Computed values

IrSb2Sc6(10-10) (space group P-62m), d_slab = 6.6 Å by PET-OMAD-S (machine-learned potential) → surface energy 1.12 J/m2